DFT results

DFT-r2SCAN predicts that the strontium indium ruthenium oxide Sr2InRuO6 in P21/c (temperature: 300 K) has a lattice thermal conductivity (a) of 3.5 W/(m K), a lattice thermal conductivity (b) of 3.5 W/(m K) and a lattice thermal conductivity (c) of 3.7 W/(m K).